First-principles data

## low-density amorphous InGaZnO4 (5.24 g/cm³), Ga atom (neighbours O at 1.78 and 1.91 Å; H at 1.71 Å; nearest metal Ga at 2.96 Å; 1.69 Å from the defect) with the most spin in its sphere at an O vacancy holding one H (charge 0; as H on metal; the missing O was bonded to 2 Ga and 1 Zn; nearest metals Ga at 1.7 Å, Ga at 1.8 Å, Zn at 3.1 Å, Zn at 3.4 Å and In at 3.8 Å)
r²SCAN results
remark: not checked against measurements; a learned potential made the glass; this method's Ga and In couplings were 30 to 70% too small in two measured radicals; the isotropic part lacks core polarization; this form is never the stable one in HSE06
Fermi contact term of the ⁶⁹Ga nucleus: 1910 MHz
smallest-magnitude ⁶⁹Ga A-tensor principal value: 1836 MHz
⁶⁹Ga hyperfine principal value (intermediate in magnitude): 1841 MHz
largest-magnitude principal value of the ⁶⁹Ga hyperfine tensor: 2054 MHz

## amorphous mixed oxide of indium, gallium and zinc in the atomic proportions 1:2:1, Ga atom (neighbours O at 1.88, 1.91 and 1.96 Å; nearest metal Zn at 2.94 Å; 1.93 Å from the defect) with the most spin in its sphere at an O vacancy (charge +1; the missing O was bonded to 1 In, 1 Ga and 1 Zn; nearest metals Ga at 1.9 Å, Zn at 2.0 Å, In at 2.9 Å, Ga at 3.1 Å and Ga at 3.2 Å)
LAK on r2SCAN geometries results
remark: not checked against measurements; a learned potential made the glass; the isotropic part lacks core polarization; this form is never the stable one in HSE06
Fermi contact term of the ⁶⁹Ga nucleus: 2359 MHz
smallest-magnitude ⁶⁹Ga A-tensor principal value: 2288 MHz
⁶⁹Ga hyperfine principal value (intermediate in magnitude): 2288 MHz
largest-magnitude principal value of the ⁶⁹Ga hyperfine tensor: 2501 MHz

## amorphous mixed oxide of indium, gallium and zinc in the atomic proportions 2:1:2, Ga atom (neighbours O at 1.85, 1.86, 1.89 and 1.89 Å; nearest metal In at 3.02 Å; 2.02 Å from the defect) at an O vacancy (charge +1; the missing O was bonded to 1 In and 2 Ga; nearest metals Ga at 1.6 Å, Ga at 2.0 Å, In at 2.5 Å, Zn at 3.4 Å and Zn at 3.5 Å)
LAK on r2SCAN geometries results
remark: not checked against measurements; a learned potential made the glass; the structure isn't a minimum in HSE06; it may ionize in a larger cell; the isotropic part lacks core polarization; this form is never the stable one in HSE06
Fermi contact term of the ⁶⁹Ga nucleus: -31.2 MHz
smallest-magnitude ⁶⁹Ga A-tensor principal value: -22.7 MHz
⁶⁹Ga hyperfine principal value (intermediate in magnitude): -35.1 MHz
largest-magnitude principal value of the ⁶⁹Ga hyperfine tensor: -35.8 MHz

## amorphous In-Ga-Zn oxide (In:Ga:Zn = 2:3:1), Ga atom (neighbours O at 1.88, 1.88 and 1.88 Å; nearest metal Ga at 3.01 Å; 2.19 Å from the defect) with the most spin in its sphere at an O vacancy (charge +1; the missing O was bonded to 2 Ga and 1 Zn; nearest metals Ga at 1.8 Å, Zn at 2.1 Å, Ga at 2.2 Å, Zn at 2.8 Å and Ga at 3.2 Å)
HSE06 on r2SCAN geometries results
remark: not checked against measurements; a learned potential made the glass; it may ionize in a larger cell; this method's Ga and In couplings were 30 to 70% too small in two measured radicals; the isotropic part lacks core polarization; this form is never the stable one in HSE06
Fermi contact term of the ⁶⁹Ga nucleus: 2811 MHz
smallest-magnitude ⁶⁹Ga A-tensor principal value: 2748 MHz
⁶⁹Ga hyperfine principal value (intermediate in magnitude): 2749 MHz
largest-magnitude principal value of the ⁶⁹Ga hyperfine tensor: 2937 MHz

## amorphous Ga-Zn-O with Ga:Zn = 2:1, Ga atom (neighbours O at 1.80, 1.82 and 1.86 Å; nearest metal Zn at 2.97 Å; 1.78 Å from the defect) at an O vacancy (charge +1; the missing O was bonded to 2 Ga and 1 Zn; nearest metals Ga at 1.7 Å, Ga at 1.8 Å, Zn at 2.2 Å, Zn at 3.0 Å and Ga at 3.0 Å)
HSE06 on r2SCAN geometries results
remark: not checked against measurements; a learned potential made the glass; this method's Ga and In couplings were 30 to 70% too small in two measured radicals; the isotropic part lacks core polarization; this form is never the stable one in HSE06
Fermi contact term of the ⁶⁹Ga nucleus: 379 MHz
smallest-magnitude ⁶⁹Ga A-tensor principal value: 352 MHz
⁶⁹Ga hyperfine principal value (intermediate in magnitude): 356 MHz
largest-magnitude principal value of the ⁶⁹Ga hyperfine tensor: 430 MHz

## amorphous mixed oxide of indium, gallium and zinc in the atomic proportions 5:1:6, metal with the most spin at an O vacancy (charge +1)
r²SCAN results
remark: not checked against measurements; a learned potential made the glass; this method's Ga and In couplings were 30 to 70% too small in two measured radicals; the isotropic part lacks core polarization; such forms are almost never the stable ones; most sites may ionize in a larger cell
isotropic ⁶⁹Ga hyperfine coupling (mean over 5 sites where that is Ga): 1237 MHz
isotropic ⁶⁹Ga hyperfine coupling (lowest of 5 sites where that is Ga): 574 MHz
isotropic ⁶⁹Ga hyperfine coupling (highest of 5 sites where that is Ga): 2294 MHz
scatter (1σ) of the isotropic ⁶⁹Ga hyperfine coupling (over 5 sites where that is Ga): 684 MHz

## amorphous In-Ga-O with In:Ga = 1:5, Ga atom (neighbours O at 1.81, 1.85, 1.85 and 1.87 Å; nearest metal Ga at 3.03 Å; 4.96 Å from the defect) at an O vacancy holding one H (charge 0; as H on metal; the missing O was bonded to 1 In and 3 Ga; nearest metals Ga at 1.9 Å, Ga at 2.1 Å, In at 2.3 Å, Ga at 2.3 Å and In at 3.5 Å)
r²SCAN results
remark: not checked against measurements; a learned potential made the glass; it may ionize in a larger cell; this method's Ga and In couplings were 30 to 70% too small in two measured radicals; the isotropic part lacks core polarization; this form is never the stable one in HSE06
Fermi contact term of the ⁶⁹Ga nucleus: 136 MHz
smallest-magnitude ⁶⁹Ga A-tensor principal value: 131 MHz
⁶⁹Ga hyperfine principal value (intermediate in magnitude): 131 MHz
largest-magnitude principal value of the ⁶⁹Ga hyperfine tensor: 144 MHz

## amorphous Ga-Zn-O with Ga:Zn = 1:1, Ga atom (neighbours O at 1.83, 1.86 and 1.97 Å; nearest metal Zn at 2.68 Å; 1.58 Å from the defect) with the most spin in its sphere at an O vacancy (charge +1; the missing O was bonded to 1 Ga and 2 Zn; nearest metals Ga at 1.6 Å, Zn at 1.8 Å, Zn at 2.3 Å, Ga at 3.1 Å and Ga at 3.5 Å)
r²SCAN results
remark: not checked against measurements; a learned potential made the glass; this method's Ga and In couplings were 30 to 70% too small in two measured radicals; the isotropic part lacks core polarization; this form is never the stable one in HSE06
Fermi contact term of the ⁶⁹Ga nucleus: 1996 MHz
smallest-magnitude ⁶⁹Ga A-tensor principal value: 1921 MHz
⁶⁹Ga hyperfine principal value (intermediate in magnitude): 1923 MHz
largest-magnitude principal value of the ⁶⁹Ga hyperfine tensor: 2143 MHz

## amorphous In-Ga-Zn oxide (In:Ga:Zn = 1:1:4), Ga atom (neighbours O at 1.82, 1.89, 1.89, 2.04 and 2.09 Å; nearest metal Zn at 2.84 Å; 2.35 Å from the defect) at interstitial H (charge 0; as H on metal; nearest metals Zn at 1.8 Å, Zn at 2.1 Å, Ga at 2.4 Å, Zn at 2.4 Å and Zn at 2.9 Å)
r²SCAN results
remark: a learned potential made the glass; this method's Ga and In couplings were 30 to 70% too small in two measured radicals; the isotropic part lacks core polarization; this form is never the stable one in HSE06
Fermi contact term of the ⁶⁹Ga nucleus: -50.5 MHz
smallest-magnitude ⁶⁹Ga A-tensor principal value: -49.5 MHz
⁶⁹Ga hyperfine principal value (intermediate in magnitude): -50.1 MHz
largest-magnitude principal value of the ⁶⁹Ga hyperfine tensor: -52.0 MHz

## amorphous mixed oxide of indium, gallium and zinc in the atomic proportions 1:1:2, Ga atom (neighbours O at 1.82, 1.85 and 1.86 Å; nearest metal Ga at 3.04 Å; 1.89 Å from the defect) with the most spin in its sphere at an O vacancy holding one H (charge 0; as H on metal; the missing O was bonded to 2 Ga and 1 Zn; nearest metals Ga at 1.9 Å, Zn at 2.5 Å, Ga at 2.7 Å, Zn at 3.1 Å and Zn at 3.2 Å)
LAK on r2SCAN geometries results
remark: not checked against measurements; a learned potential made the glass; the isotropic part lacks core polarization; this form is never the stable one in HSE06
Fermi contact term of the ⁶⁹Ga nucleus: 2128 MHz
smallest-magnitude ⁶⁹Ga A-tensor principal value: 2051 MHz
⁶⁹Ga hyperfine principal value (intermediate in magnitude): 2052 MHz
largest-magnitude principal value of the ⁶⁹Ga hyperfine tensor: 2282 MHz

## amorphous Ga-Zn-O with Ga:Zn = 5:1, Ga atom (neighbours O at 1.83, 1.92 and 1.96 Å; H at 2.19 Å; nearest metal Ga at 2.87 Å; 1.34 Å from the defect) with the most spin in its sphere at an O vacancy holding one H (charge 0; as H on metal; the missing O was bonded to 3 Ga; nearest metals Ga at 1.3 Å, Ga at 1.7 Å, Ga at 2.8 Å, Ga at 3.3 Å and Ga at 3.5 Å)
LAK on r2SCAN geometries results
remark: not checked against measurements; a learned potential made the glass; the isotropic part lacks core polarization; this form is never the stable one in HSE06
Fermi contact term of the ⁶⁹Ga nucleus: 1788 MHz
smallest-magnitude ⁶⁹Ga A-tensor principal value: 1732 MHz
⁶⁹Ga hyperfine principal value (intermediate in magnitude): 1737 MHz
largest-magnitude principal value of the ⁶⁹Ga hyperfine tensor: 1894 MHz

## amorphous mixed oxide of indium, gallium and zinc in the atomic proportions 1:4:1, Ga atom (neighbours O at 1.80, 1.80, 1.89 and 1.89 Å; nearest metal Ga at 3.06 Å; 4.73 Å from the defect) at an O vacancy (charge +1; the missing O was bonded to 1 In, 1 Ga and 1 Zn; nearest metals In at 2.0 Å, Ga at 2.1 Å, Zn at 2.2 Å, Ga at 3.3 Å and Ga at 3.7 Å)
LAK on r2SCAN geometries results
remark: not checked against measurements; a learned potential made the glass; the isotropic part lacks core polarization; this form is never the stable one in HSE06
Fermi contact term of the ⁶⁹Ga nucleus: 53.6 MHz
smallest-magnitude ⁶⁹Ga A-tensor principal value: 50.9 MHz
⁶⁹Ga hyperfine principal value (intermediate in magnitude): 51.3 MHz
largest-magnitude principal value of the ⁶⁹Ga hyperfine tensor: 58.6 MHz

## amorphous Ga2O3, Ga atom (neighbours O at 1.85, 1.88, 1.92, 1.92 and 2.09 Å; nearest metal Ga at 2.88 Å; 4.54 Å from the defect) at an O vacancy (charge +1; the missing O was bonded to 2 Ga; nearest metals Ga at 1.7 Å, Ga at 1.9 Å, Ga at 3.0 Å, Ga at 3.5 Å and Ga at 3.6 Å)
HSE06 on r2SCAN geometries results
remark: not checked against measurements; a learned potential made the glass; this method's Ga and In couplings were 30 to 70% too small in two measured radicals; the isotropic part lacks core polarization; this form is never the stable one in HSE06
Fermi contact term of the ⁶⁹Ga nucleus: 18.3 MHz
smallest-magnitude ⁶⁹Ga A-tensor principal value: 17.2 MHz
⁶⁹Ga hyperfine principal value (intermediate in magnitude): 17.5 MHz
largest-magnitude principal value of the ⁶⁹Ga hyperfine tensor: 20.3 MHz

## amorphous mixed oxide of indium, gallium and zinc in the atomic proportions 1:3:6, Ga atom (neighbours O at 1.79, 1.86 and 1.86 Å; nearest metal Zn at 2.55 Å; 1.63 Å from the defect) with the most spin in its sphere at an O vacancy (charge +1; the missing O was bonded to 1 Ga and 2 Zn; nearest metals Ga at 1.6 Å, Zn at 1.7 Å, Zn at 2.6 Å, Ga at 3.0 Å and Zn at 3.7 Å)
r²SCAN results
remark: not checked against measurements; a learned potential made the glass; this method's Ga and In couplings were 30 to 70% too small in two measured radicals; the isotropic part lacks core polarization; this form is never the stable one in HSE06
Fermi contact term of the ⁶⁹Ga nucleus: 895 MHz
smallest-magnitude ⁶⁹Ga A-tensor principal value: 827 MHz
⁶⁹Ga hyperfine principal value (intermediate in magnitude): 831 MHz
largest-magnitude principal value of the ⁶⁹Ga hyperfine tensor: 1029 MHz

## amorphous mixed oxide of indium, gallium and zinc in the atomic proportions 1:3:2, Ga atom (neighbours O at 1.86, 1.86 and 1.89 Å; nearest metal Ga at 3.08 Å; 1.73 Å from the defect) with the most spin in its sphere at an O vacancy (charge +1; the missing O was bonded to 1 In, 1 Ga and 1 Zn; nearest metals Ga at 1.7 Å, Zn at 2.0 Å, In at 2.5 Å, Ga at 3.1 Å and In at 3.5 Å)
HSE06 on r2SCAN geometries results
remark: not checked against measurements; a learned potential made the glass; this method's Ga and In couplings were 30 to 70% too small in two measured radicals; the isotropic part lacks core polarization; this form is never the stable one in HSE06
Fermi contact term of the ⁶⁹Ga nucleus: 1533 MHz
smallest-magnitude ⁶⁹Ga A-tensor principal value: 1469 MHz
⁶⁹Ga hyperfine principal value (intermediate in magnitude): 1471 MHz
largest-magnitude principal value of the ⁶⁹Ga hyperfine tensor: 1659 MHz

## amorphous In-Ga-O with In:Ga = 1:1, Ga atom (neighbours O at 1.84, 1.88, 1.90 and 2.08 Å; nearest metal Ga at 2.85 Å; 2.0 Å from the defect) at an O vacancy (charge +1; the missing O was bonded to 1 In and 2 Ga; nearest metals Ga at 1.7 Å, Ga at 2.0 Å, In at 2.3 Å, In at 3.5 Å and In at 3.5 Å)
LAK on r2SCAN geometries results
remark: not checked against measurements; a learned potential made the glass; the isotropic part lacks core polarization; this form is never the stable one in HSE06
Fermi contact term of the ⁶⁹Ga nucleus: 765 MHz
smallest-magnitude ⁶⁹Ga A-tensor principal value: 727 MHz
⁶⁹Ga hyperfine principal value (intermediate in magnitude): 729 MHz
largest-magnitude principal value of the ⁶⁹Ga hyperfine tensor: 839 MHz

## amorphous In-Ga-O with In:Ga = 1:2, Ga atom (neighbours O at 1.88, 1.90, 1.94 and 2.13 Å; nearest metal In at 3.00 Å; 1.93 Å from the defect) at an O vacancy (charge +1; the missing O was bonded to 1 In and 2 Ga; nearest metals Ga at 1.5 Å, Ga at 1.9 Å, In at 2.4 Å, Ga at 3.5 Å and Ga at 3.5 Å)
HSE06 on r2SCAN geometries results
remark: not checked against measurements; a learned potential made the glass; this method's Ga and In couplings were 30 to 70% too small in two measured radicals; the isotropic part lacks core polarization; this form is never the stable one in HSE06
Fermi contact term of the ⁶⁹Ga nucleus: 489 MHz
smallest-magnitude ⁶⁹Ga A-tensor principal value: 457 MHz
⁶⁹Ga hyperfine principal value (intermediate in magnitude): 459 MHz
largest-magnitude principal value of the ⁶⁹Ga hyperfine tensor: 552 MHz